Within RPBE//rev-vdW-DF2, Co(iPr-amd)2 adsorbed on Co/Si-terminated CoSi(100) precovered with 2.6 CH3 per nm² (1.56 nm² cell, iPr-amd: N,N'-diisopropylacetamidinate) (remark: the same calculation in rev-vdW-DF2 missed its lab check on clean surfaces; a bond is so stretched that an adsorbate may be little more than its pieces; may be bound too weakly, as this method favours another spin) is found to have an E_ads (negative if bound) of 1.28 eV. Within ωB97M-V//ωB97X-D3(BJ), the gas-phase dissociation YCp2(SH)⁺ → YCp(SH)⁺ + Cp (remark: not checked against measurements) is found to have a D(0 K) of 2.14 eV. An O atom (bonded to 2 Ga and 1 Zn; 3.10 Å from the defect) at an O vacancy (charge 0; the missing O was bonded to 3 Ga and 1 Zn; nearest metals Ga at 1.6 Å, Ga at 1.7 Å, Ga at 2.1 Å, Zn at 2.4 Å and Ga at 3.1 Å) in amorphous gallium zinc oxide with an atomic Ga:Zn ratio of 1:2 was studied in r²SCAN (remark: such values missed their lab check; a learned potential made the glass), where its ¹⁷O quadrupole coupling C_Q (eQV_zz/h) equals 4.68 MHz and its quadrupole asymmetry parameter η equals 0.46. Within HISS, a Ga vacancy near the interface of Si3N4 on the polar faces of Al0.25Ga0.75N (0.7 Å into the Al0.25Ga0.75N from interface 1, the metal face, (0001), of Al0.25Ga0.75N against Si3N4, at a site bonded to 4 N) (remark: one site in one model; includes a wider rearrangement of the stack; not converged with the cell's size; the same calculation in HSE06 missed its lab check) is found to have an effective electron correlation energy, U_eff, of the defect in charge state +3 of 0.96 eV and an effective electron correlation energy, U_eff, of the defect in charge state +2 of -0.27 eV. Within HSE06 on r2SCAN geometries, an O atom (bonded to 4 In; 2.76 Å from the defect) at an O vacancy (charge +2; the missing O was bonded to 3 In; nearest metals In at 2.3 Å, In at 2.5 Å, In at 2.8 Å, In at 3.0 Å and In at 3.1 Å) in amorphous In-Ga-Zn oxide (In:Ga:Zn = 4:1:1) (remark: such values missed their lab check; a learned potential made the glass) is found to have a ¹⁷O quadrupole coupling C_Q (eQV_zz/h) of 3.17 MHz. Within HSE06 on r2SCAN geometries, an O atom (bonded to 1 Ga and 3 Zn; 3.52 Å from the defect) at an O vacancy (charge +2; the missing O was bonded to 4 Zn; nearest metals Zn at 1.6 Å, Zn at 1.9 Å, Zn at 2.2 Å, Zn at 2.5 Å and Zn at 3.1 Å) in amorphous gallium zinc oxide with an atomic Ga:Zn ratio of 1:5 (remark: such values missed their lab check; a learned potential made the glass; includes a lasting rearrangement of the glass) is found to have a ¹⁷O quadrupole coupling C_Q (eQV_zz/h) of -2.52 MHz. the reaction CHC(O)CO* → CHC(C)O* + O* on Ir(100) was studied in harmonic transition-state theory on r2SCAN+rVV10//rev-vdW-DF2 (remark: the same calculation in rev-vdW-DF2 missed its lab check on barriers), where its log10 of the forward rate coefficient in s⁻¹ at 200 °C equals 3.3, its log10 of the forward rate coefficient in s⁻¹ at 300 °C equals 4.9, its log10 of the forward rate coefficient in s⁻¹ at 400 °C equals 6.1 and its log10 of the site-normalized backward rate constant in s⁻¹ at unit coverages, 300 °C equals 4.4. The C_Si-Te_Si complex in Si (charge +1, spin 1/2, about C3v symmetry, nucleus: Te with 3 Si at 2.58 Å, part of the defect, 2.97 Å from the atom with the most spin) was studied in HSE06 (remark: sensitive to the k-mesh), where its site spin magnetisation (Voronoi-cell integration) equals 0.057 electrons, its s-orbital spin population in the atom's PAW sphere equals 0.020 electrons, its p-orbital spin population in the atom's PAW sphere equals 0.028 electrons and its integrated d spin density inside the atomic PAW sphere equals 0.003 electrons. A Ga atom (bonded to 4 O; 3.83 Å from the defect) at an O vacancy with one H 2.2 Å away (charge -1; as H on metal; the missing O was bonded to 3 Ga; the metals nearest to the vacant site are Ga at 1.5 Å, Ga at 1.6 Å, Ga at 2.2 Å, In at 3.2 Å and Ga at 3.4 Å) in amorphous indium gallium oxide with an atomic In:Ga ratio of 1:5 was studied in LAK on r2SCAN geometries (remark: such values missed their lab check; a learned potential made the glass; metals trap two of the electrons, and in HSE06 such forms are almost never as stable as charge +1), where its quadrupole interaction constant C_Q of the ⁷¹Ga nucleus equals 18.5 MHz. gaseous WFCl3 (name: trichlorofluorotungsten) was studied in G0W0@ωB97X-D3(BJ)//ωB97X-D3(BJ) (remark: not checked against measurements), where its binding energy of occupied level 13 counted down from the HOMO, degenerate levels counted once equals 25.5 eV and its binding energy of occupied level 14 counted down from the HOMO, degenerate levels counted once equals 36.7 eV. The Sc_Hf-Ti_Hf complex in ordered Hf0.5Zr0.5O2 [Pc, #7] (polar orthorhombic phase, Hf and Zr in alternate (001) planes, charge 0, spin 1/2, about C1 symmetry, nucleus: Zr with 7 O at 2.03 to 2.26 Å, 3.16 Å from the atom with the most spin) was studied in r2SCAN on HSE06 geometries (remark: hardly checked against measurements for such a metal; a lower, rearranged state exists; the isotropic part lacks core polarization; in a test radical the isotropic part was over 25% off the all-electron value), where its axial hyperfine parameter b of ⁹¹Zr (defined by A∥ = a + 2b) equals -0.32 MHz. An O atom (of a hydroxyl; neighbours Ga at 1.83 Å (which has 4 O), Ga at 2.06 Å (5 O); H at 0.973 Å; 0.97 Å from the defect) at interstitial H (charge +1; as a hydroxyl; nearest metals Ga at 2.4 Å, Zn at 2.6 Å, Ga at 2.6 Å, Zn at 3.1 Å and Ga at 3.1 Å) in amorphous gallium zinc oxide with an atomic Ga:Zn ratio of 5:1 (1 eV broadening, energies calibrated against the measured ZnO peak) was studied in r2SCAN with a full core hole (remark: such values missed their lab check; a learned potential made the glass; includes a lasting rearrangement of the glass), where its O K-edge absorption onset at a cross section of 0.25 Mb equals 533.95 eV, its center of mass of the O K-edge XAS spectrum between 528 and 548 eV equals 539.80 eV, its E_peak (O K-edge XAS, peak 1 of 3) equals 536.7 eV, its hν at the 2nd of 3 O K-edge absorption maxima equals 540.0 eV and its photon energy at the 3rd of 3 O K-edge absorption maxima equals 542.1 eV. Within PBEsol + harmonic transition-state theory on rescaled r2SCAN geometries and vibrations, Ar migration by the interstitial mechanism in TaN [P-62m] (on the way Ar takes a site of N and pushes that atom out, in the fastest direction, along [001]) (remark: not checked against measurements; the small cell strains the interstitial, raising its energy; the small cell strains the saddle, raising its energy; one saddle of the network is mostly a move of host atoms, with an assumed prefactor; a lower path may have been missed; most of the impurity would be trapped at vacancies, so a measured diffusivity would be lower) is found to have a log₁₀ D (D in m²/s) at 100 °C of -48.2, a log₁₀ D (D in m²/s) at 400 °C of -29.2, a log₁₀ D (D in m²/s) at 800 °C of -20.4, an activation energy for diffusion from the Arrhenius slope at 400 °C of 3.17 eV and a log10 of the diffusion pre-exponential factor D_0 (m²/s) at 400 °C of -5.5. Within HSE06, the Al_Hf-V_O complex in Hf1 O2 [Pca21, #29] (charge 0, spin 1/2, on the O site with 4 Hf at a mean 2.18 Å, about C1 symmetry, nucleus: O with 4 Hf at 2.12 to 2.32 Å, 4.12 Å from the atom with the most spin) (remark: the electron may be partly the host's own) is found to have a ¹⁷O principal hyperfine coupling constant (smallest in magnitude) of -5.14 MHz, a principal component of A(¹⁷O) with the second-largest magnitude of -5.31 MHz, a ¹⁷O A-tensor eigenvalue of largest magnitude of -14.4 MHz and a core-polarisation term of the isotropic ¹⁷O HFCC of 1.67 MHz. Within HISS, Hg_Ti in rutile TiO2 (spin magnetic moments of 1 and 0 μB in charge states -1 and -2, respectively) (remark: one charge is never the lowest (negative U); depends on the cell's size; the host also self-traps holes; such barriers missed their lab check, and real ones can be far lower) is found to have a hole capture barrier from Marcus theory (initial charge state -2) of 0.00 eV. Within HSE06 on r2SCAN geometries, an In atom (bonded to 6 O; 2.90 Å from the defect) at interstitial H (charge +1; as a hydroxyl; nearest metals Ga at 2.5 Å, Zn at 2.6 Å, Zn at 2.8 Å, In at 2.9 Å and In at 2.9 Å) in amorphous phase of In-Ga-Zn-O with 2:3:1 cation stoichiometry (remark: such values missed their lab check, which had only other elements; a learned potential made the glass) is found to have a ¹¹⁵In quadrupole coupling C_Q (eQV_zz/h) of -129 MHz. Within LC-ωPBE-D3(BJ)/SMD//B3LYP-D4 with no outer waters, the aqueous conversion of [MoO2(C3H2O4)(C3H3O4)(H2O)]⁻ (distorted octahedral, singlet, ligand bound by 3 carboxyl O, protonated at carboxyl O) to [MoO2(C3H3O4)2(OH)]⁻ (octahedral, singlet, ligand bound by 3 carboxyl O, protonated at carboxyl O ×2) (balanced by liquid water; ligand, in any protonation state: malonate) (remark: not checked against measurements) is found to have a ΔG° at 25 °C of -1.0 kJ/mol. Within r2SCAN+rVV10, wurtzite ZnO with yttrium substituted on 12.5% of cation sites and a compensating cation-vacancy concentration of 6.25% of cation sites (no applied stress, one quasirandom Zn39Y6O48 supercell, single-domain homogeneous reversal by way of the h-BN-type structure) (remark: includes an atom's hop to another site) is found to have a half of the polarisation reversal 2P_s along the c-axis of 87.7 μC/cm2, a mean anion displacement relative to the cations of 1.307 angstrom and a path-averaged effective charge of an anion of -2.00 e. Within harmonic transition-state theory on rev-vdW-DF2, the reaction SiHBr3* → SiHBr2* + Br* on W(110) (remark: this method missed its lab check on barriers; it probably has a faster way to split) is found to have a log10 of the forward rate coefficient in s⁻¹ at 200 °C of 12.7, a log10 of the forward rate coefficient in s⁻¹ at 300 °C of 12.7, a log10 of the forward rate coefficient in s⁻¹ at 400 °C of 12.7, a log10 of the site-normalized backward rate constant in s⁻¹ at unit coverages, 300 °C of -13.1 and a reactive sticking coefficient at 300 °C (log10) of 0.0. A Ga atom (bonded to 5 O at 1.85 to 2.06 Å) in amorphous In-Ga oxide (In:Ga = 1:1) (defect-free, quenched sample 8) was studied in r2SCAN with semicore states (remark: such values missed their lab check; a learned potential made the glass), where its quadrupole interaction constant C_Q of the ⁷¹Ga nucleus equals 11.1 MHz. Ga substituting for As near the interface of Al2O3 on In0.5Ga0.5As(110) (0.7 Å into the In0.5Ga0.5As from interface 1, the upper (110) face of In0.5Ga0.5As against Al2O3, at a site bonded to 1 Al + 2 Ga + 1 In, Fermi level at the VBM of In0.5Ga0.5As, against α-Ga and grey As) was studied in HISS (remark: one site in one model; includes a wider rearrangement of the stack; a hybrid's energy for a metal is a doubtful reference; not checked against measurements), where its ΔH_f (q = +1) equals 0.02 eV. The band of the antisymmetric deformation of CH3 bonded to Si (mixed with the antisymmetric deformation of CH3 bonded to N; umbrella of CH3 bonded to N; 7 modes per cell) at the reacting site after the step SiMe3(NMe2) → SiMe3* + NMe2* on uncovered (111) face of copper (0.9 nm² surface cell) was studied in r2SCAN+rVV10 (remark: not checked against measurements; the product may have lower forms), where its surface-normal component of the infrared intensity per cell equals 1.0 km/mol. Within RPBE on rescaled r2SCAN geometries, a freestanding 1.12 nm thick membrane with (110) surface orientation, made of Hf1 N1 [Fm-3m, #225] (at 300 K, for charge transport in the [001] direction in a slab of 7 atomic planes) (remark: not checked against measurements) is found to have a ballistic Landauer conductance per width of 11.3 G₀/nm, an area-normalized ballistic conductance of 0.775 ×10¹⁵ S/m², a Sharvin conductance per unit area relative to the bulk value of 0.744, a conductivity ratio σ/σ_bulk assuming equal, constant relaxation times of 0.540 and a majority-spin fraction of the ballistic conductance of 50 %. Within r2SCAN+rVV10, the reaction O-TaCl4* + H2O → O-TaCl3(OH)* + HCl (co-reactant's ligand exchange; following O-H* + TaCl5 → O-TaCl4* + HCl; the grafted Ta is bonded to one O and two OH of the surface) on hydroxylated α-Al2O3(0001), with 15.3 bridging OH per nm² (1.37 nm² cell) (remark: not checked against measurements) is found to have a pre-reaction adsorption energy (negative = energetically favorable) of -0.77 eV, a reaction energy from separated reactants to separated products of 0.11 eV and an energy of reaction ΔE_r at the most favourable site studied (reactants and products both separated) of 0.01 eV. Within HSE06, N on O's site next to interstitial Li in alpha-quartz SiO2 [P3221] (charge +1, spin 1/2, about C1 symmetry, nucleus: N with 2 Si at 1.72 to 1.73 Å and 1 Li at 2.00 Å, part of the defect and with the most spin) is found to have an isotropic ¹⁴N hfcc of 25.2 MHz, a ¹⁴N anisotropic hyperfine constant b (A∥ = a + 2b) of 39.9 MHz, a ¹⁴N NQCC of 5.77 MHz, a η of 0.53, a site spin magnetisation (Voronoi-cell integration) of 0.874 electrons and a s-orbital spin population in the atom's PAW sphere of 0.020 electrons. Within PBEsol on HSE06 geometries, the Ag_Zn-Li_Zn complex in O1 Zn1 (charge -1, spin 1/2, about Cs symmetry, nucleus: Zn with 4 O at 1.92 to 1.98 Å, 3.21 Å from the atom with the most spin, mean of 2 alike) is found to have a ⁶⁷Zn electric quadrupole coupling e²qQ/h of -7.25 MHz and a site spin magnetisation (Voronoi-cell integration) of 0.004 electrons. a wurtzite-phase Al0.67Sc0.33N(0001) layer between two tungsten (110) contacts held at the same potential (8 cation planes thick, ordered alloy with zigzag chains of the rarer cation, bcc W strained to fit the film, abrupt single-domain model, with 2/3 N added for each outermost cation at its top interface) was studied in PBEsol with a finer k-mesh on r2SCAN+rVV10 geometries (remark: not checked against measurements; an electrode reconstructed), where its energy per unit area for upward polarization relative to downward equals -1.64 J m-2. Within optB86b-vdW, monolayer MoSe2 on a polar monolayer of α-In2Se3-type In2S3 (2×2 on √3×√3 cells, rotated by 30°, the polar layer strained to fit, the polar layer's dipole away from MoSe2, which lies on its sixfold side) (remark: not checked against measurements; rough, as the gap is nearly or fully closed) is found to have an out-of-plane electrostatic potential difference Δφ, vacuum above minus below of -1.198 V. Within PBEsol on r2SCAN geometries, vacancy-mediated magnesium diffusion in Mo1 Si2 [I4/mmm, #139] (at a Si lattice site with a paired Si vacancy, rich limits bounded by the pure elements or by spontaneously forming vacancies, no competing compounds included) (remark: the same calculation in r2SCAN missed its lab check; may not be converged with the cell's size; diffusion in real samples may be far faster) is found to have an E_a for diffusion, equilibrium c_v, Mo-rich of 2.59 eV and an E_a for diffusion, equilibrium c_v, Si-rich of 3.49 eV. non-polar orthorhombic (Pbcn) HfO2 with La on 6.25% of the cation sites and compensating vacancies on 1.56% of the O sites (clamped to the polar phase's (111) plane at +2% biaxial strain, in its own lowest orientation, one quasi-random Hf30La2O63 cell) was studied in r2SCAN+rVV10, where its La effective coordination number equals 6.4, its mean bond length at La sites equals 2.407 angstrom, its Hf effective coordination number equals 5.8, its mean bond length at Hf sites equals 2.096 angstrom, its O effective coordination number equals 2.9 and its mean bond length at O sites equals 2.104 angstrom. GaN (10-10) slab with every top Ga bonded to one NH2 and every top N to one H, after swapping 2.0 NH2/nm² for Br (0.99 nm² supercell) was studied in r2SCAN+rVV10, where its number of broken back bonds per cell equals 0. Within rev-vdW-DF2, the band of the twist of CH2 bonded to C and three Mo (mixed with the rock of CH3 bonded to C; antisymmetric deformation of CH3 bonded to C; one mode per cell) at the reacting site before the step Et* + H* → C2H6 (earlier: C2H6 dissociates at a bond to H) on uncovered (110) face of molybdenum (1.1 nm² surface cell) (remark: not checked against measurements) is found to have a surface-normal component of the infrared intensity per cell of 0.4 km/mol.